At the DFT-PBEsol level, interstitial nitrogen atom at the 1/2⟨111⟩ screw dislocation in molybdenum (Im3̄m) (b = 1/2⟨111⟩, ξ ∥ ⟨111⟩, defect repeated periodically every 8.1 Å along the line) shows a shortest bond length of N at the dislocation core of 2.08 Å, a Löwdin atomic charge of N at the dislocation core of -0.66 e, a distance r from the core center, most stable site of 1.4 Å and a ΔV/V (Voronoi) of its most favorable site in the clean core of 2.8 %.